Calculations on a Ga atom (neighbours O at 1.79, 1.85, 1.88 and 1.92 Å; nearest metal Ga at 3.09 Å; 2.33 Å from the defect) at interstitial H (charge +1; as a hydroxyl; nearest metals Zn at 2.2 Å, Ga at 2.3 Å, In at 2.4 Å, In at 2.6 Å and Zn at 2.7 Å) in amorphous InGaZnO4 with LAK on r2SCAN geometries (remark: such values missed their lab check; a learned potential made the glass; the sign means little, as η is near 1) yield a quadrupole coupling C_Q of ⁷¹Ga of 20.4 MHz and a field-gradient asymmetry η of 0.94.